First-principles data

* ordered Cd₀.₂₅Mg₀.₆₂₅Zn₀.₁₂₅Te [No. 38]: DFT-LDA (remark: doubtful: it includes the strain energy of another functional's geometry) E_mix (ref. CdZn₃Te₄ and CdMg₃Te₄, both Pmm2) 5.690 meV/atom
* Cd2MgZn5Te8 [Cm]: SCAN (remark: doubtful: it includes the strain energy of another functional's geometry) E_mix (ref. CdZn₃Te₄ and CdMg₃Te₄, both Pmm2) 5.183 meV/atom